PBE run on SnSrSe₂ in R3̄m, #166, (112̄0) face, film thickness 8.8 Å finished: surface formation energy = 0.37 J/m²
PBEsol run on ordered Hf₀.₅Ti₀.₅O₂ in P2/c, #13, (001) face, film thickness 5.1 Å finished: surface formation energy = 1.17 J/m²
PET-MAD-S 1.6 (machine-learned potential) run on TaGaC₂ in R3m, #160, (112̄0) face, film thickness 6.9 Å finished: surface formation energy = 2.03 J/m²
PBE run on Al₂In₃As₄Sb in R3m, #160, (112̄0) face, film thickness 6.5 Å finished: surface formation energy = 0.47 J/m²
PBE run on ordered Mg₀.₅Zn₀.₅O in P3m1, #156, (112̄0) face, film thickness 6.6 Å finished: surface formation energy = 1.09 J/m²
LDA run on WZ InP, (101̄0) face, film thickness 14.3 Å finished: surface formation energy = 0.70 J/m²; vs experiment: InP (F-43m): surface energy = 0.86 J/m² ((110) face, fracture surface energy)
PET-OMAD-S (machine-learned potential) run on AlGa₂P₂As in P3m1, #156, (112̄0) face, film thickness 3.9 Å finished: surface formation energy = 0.69 J/m²
PBE run on TiCo2Al in P4/mmm, (110) surface, 8.3 Å film (remark: doubtful: it includes the strain energy of another functional's geometry) finished: surface formation energy = 1.70 J/m²